Computed values

LDA predicts that AlTi2C (R-3m, rhombohedral) has a density of states within about 0.2 eV of the Fermi level of 0.378 states/eV per atom and a mean Fermi velocity of 3.862 10⁵ m/s. LAK predicts that In2MgGeN4 (I-42m, tetragonal) has a theoretical smallest direct gap of 1.426 eV. PET-MAD-S 1.6 (machine-learned potential) predicts that TiRuAl2 (F-43m) has a shear modulus (Hill average) of 60.15 GPa, a Young's modulus (Hill average) of 160.8 GPa, an elastic constant C11 of 196.6 GPa, an elastic constant C12 of 147.7 GPa, an elastic constant C44 of 108.2 GPa and a Poisson's ratio (Hill average) of 0.337. MACE-MPA-0 (machine-learned potential) predicts that Cr2CoAl3 (P4/mmm) (remark: not the ground state) has a lowest optical phonon at the zone centre (negative if imaginary) of 143.9 cm⁻¹. PET-MAD-S 1.6+D3(BJ) (machine-learned potential) predicts that Ga2In3As2P3 (R3m, rhombohedral) has a bulk modulus of 67 GPa. SG4 predicts that ZnTiN2 (I-42d) has an energy of formation of -0.85 eV/atom. PBEsol gives Cu2PtIn (I4/mmm) a lowest optical phonon at the zone centre (negative if imaginary) of 89.04 cm⁻¹. PET-OMAD-S+D3(BJ) (machine-learned potential) predicts that Cs2SeI4 (I4/mmm, tetragonal) (+3% biaxial strain in the (001) plane, other dimensions held) has an energy relative to the unstrained cell of 5.874 meV/atom and a mean in-plane stress, positive in tension of 0.624 GPa. rMS-RPBEl predicts that KBrF6 (R-3, rhombohedral) (remark: doubtful) has an energy of formation of -1.34 eV/atom. r2SCAN predicts that Bi3GaHf2 (P-4m2, tetragonal) has a lattice constant a of 4.047 Å, a lattice constant c of 8.830 Å, a density of 12.10 g/cm³ and a mean distance to the nearest neighbour of 2.988 Å. PET-MAD-S 1.6 (machine-learned potential) gives CuTaTiC (R3m, rhombohedral) a volume of 13.1 Å³/atom. GAM gives Ga2BaH6 (R3m, rhombohedral) a mean electronic relative permittivity of 3.965, a long-wavelength refractive index (mean over directions) of 1.991 and a birefringence (extraordinary less ordinary index) of -0.101. RPA@r²SCAN predicts that Hf2NbSb (P4/mmm) has an energy of formation of -0.38 eV/atom. PBEsol gives SnRe3Ge2 (P6/mmm, hexagonal) (on the lattice of Mn3SnGe2) a density of states within about 0.2 eV of the Fermi level of 0.759 states/eV per atom. HSE06+D3(BJ) gives Sn2ZrS6 (R-3, rhombohedral) an elastic constant C13 of 15.05 GPa, an elastic constant C33 of 41.98 GPa, an elastic constant C44 of 12.58 GPa and a Poisson's ratio (Hill average) of 0.254. EAM (force field) gives PtNi3Co2Fe2 (Fmmm, orthorhombic) a transverse speed of sound in a polycrystal of 2.313 km/s and an elastic Debye temperature of 344.4 K.